First-principles data

| formula | system | theory | remark | initial-state Ga 1s core-level binding energy shift relative to the Ga average in the defect-free film [eV] | defect-induced initial-state shift in the Ga 1s binding energy of the same atom [eV] |
|---|---|---|---|---|---|
| amorphous-phase InGaZnO4 | Ga atom (bonded to 5 O; 3.52 Å from the defect) at interstitial H (charge -1; as a hydroxyl; nearest metals Zn at 2.6 Å, Zn at 2.7 Å, In at 2.7 Å, In at 2.9 Å and Zn at 3.4 Å) | DFT-r2SCAN | not checked against measurements; a learned potential made the glass; it may ionize in a larger cell; metals trap two of the electrons, and in HSE06 such forms are almost never as stable as charge +1; without the cell's charged background, about 0.2 eV higher per unit of positive charge; with the core hole its sign may differ | -0.38 | 0.16 |